GaNi2O4(110) slab [Fd-3m, No. 227], outermost layer a half-occupied layer of O, subsurface a half-occupied layer of NiO and NiGaO2 by r²SCAN → average surface stress (f_xx + f_yy)/2 (positive in tension) -0.2 N/m
CCsNSe(001) slab [Pnma, No. 62], outermost layer Se, subsurface Cs by r2SCAN+rVV10 → average surface stress (f_xx + f_yy)/2 (positive in tension) 0.0 N/m
Co8RuS8(110) slab [Fm-3m, No. 225], outermost layer a half-occupied layer of Co4S4, subsurface Co4RuS4 and Co4S4 by r²SCAN → average surface stress (f_xx + f_yy)/2 (positive in tension) -0.4 N/m
Hf2NiRuSb2(101) slab [I-42d, No. 122], outermost layer a half-occupied layer of HfSb, subsurface Ru, HfSb and Ni by r²SCAN → average surface stress (f_xx + f_yy)/2 (positive in tension) 2.1 N/m
fcc Cs(110) slab, outermost layer Cs, subsurface Cs by r²SCAN → average surface stress (f_xx + f_yy)/2 (positive in tension) 0.0 N/m
AsKZn(11-20) slab [P6_3/mmc, No. 194], outermost layer a half-occupied layer of AsKZn, subsurface AsKZn by r2SCAN+rVV10 → average surface stress (f_xx + f_yy)/2 (positive in tension) -0.3 N/m
trigonal Te(10-11) slab, outermost layer Te, subsurface Te and Te by r2SCAN+rVV10 → average surface stress (f_xx + f_yy)/2 (positive in tension) 0.0 N/m
Au2MgScZn2(10-10) slab [P-3m1, No. 164], outermost layer AuZn, subsurface ScMg by r²SCAN → average surface stress (f_xx + f_yy)/2 (positive in tension) 0.6 N/m
rock-salt GdTe(111) slab, outermost layer a half-occupied layer of Te, subsurface Gd by r2SCAN+rVV10 → average surface stress (f_xx + f_yy)/2 (positive in tension) 1.3 N/m
B3Nb2(131) slab [Cmcm, No. 63], outermost layer B, subsurface B and Nb by r²SCAN → average surface stress (f_xx + f_yy)/2 (positive in tension) 4.1 N/m
Zr4CO [P2/m], (100) surface, ending in 2 Zr over CO by r²SCAN → average surface stress (f_xx + f_yy)/2 (positive in tension) 1.0 N/m
GdPPt(0001) slab [P-6m2, No. 187], outermost layer a half-occupied layer of Gd, subsurface PtP by r²SCAN → average surface stress (f_xx + f_yy)/2 (positive in tension) -0.3 N/m
PSc3(001) slab [Pnma, No. 62], outermost layer 3 Sc, subsurface P by r²SCAN → average surface stress (f_xx + f_yy)/2 (positive in tension) 0.8 N/m
GdGe2Pd2(103) slab [I4/mmm, No. 139], outermost layer Pd, subsurface Ge by r²SCAN → average surface stress (f_xx + f_yy)/2 (positive in tension) 1.8 N/m
OSc4Zr(100) slab [C2/c, No. 15], outermost layer a half-occupied layer of O, subsurface Sc by r²SCAN → average surface stress (f_xx + f_yy)/2 (positive in tension) -0.4 N/m
Mg2Pt(100) slab [I4/mcm, No. 140], outermost layer a half-occupied layer of Pt, subsurface Mg by r²SCAN → average surface stress (f_xx + f_yy)/2 (positive in tension) 0.6 N/m
monoclinic As2Zn(110) slab, outermost layer 2 Zn, subsurface As by r²SCAN → average surface stress (f_xx + f_yy)/2 (positive in tension) 0.0 N/m
InLa3O3(100) slab [C2/m, No. 12], outermost layer O, subsurface In by r²SCAN → average surface stress (f_xx + f_yy)/2 (positive in tension) 0.3 N/m
Pd2Si2Tb(101) slab [I4/mmm, No. 139], outermost layer a half-occupied layer of Tb, subsurface Pd by r²SCAN → average surface stress (f_xx + f_yy)/2 (positive in tension) 0.8 N/m
C3GeTi4 MAX phase(10-10) slab, outermost layer Ge (out of Ti2GeC2), subsurface 2 Ti (out of Ti4C2), 2 C (out of Ti2GeC2), Ti2Ge (out of Ti2GeC2), Ti2C2 (out of Ti4C2), Ti2C2 (out of Ti2GeC2) and Ti2GeC2 by r²SCAN → average surface stress (f_xx + f_yy)/2 (positive in tension) 1.8 N/m
wurtz-stannite Ag2CdGeS4(110) slab, outermost layer Cd, subsurface S by r²SCAN → average surface stress (f_xx + f_yy)/2 (positive in tension) -0.2 N/m
ThRh4B4 [P42/nmc], (001) surface, ending in half a plane of Th over Rh2B2 by r²SCAN → average surface stress (f_xx + f_yy)/2 (positive in tension) 2.1 N/m
Ge2Ta(0001) slab [P6_222, No. 180], outermost layer Ge2Ta, subsurface Ge2Ta by r²SCAN → average surface stress (f_xx + f_yy)/2 (positive in tension) 3.2 N/m
HoSe2(111) slab [P4/nmm, No. 129], outermost layer Ho, subsurface Se by r²SCAN → average surface stress (f_xx + f_yy)/2 (positive in tension) 1.6 N/m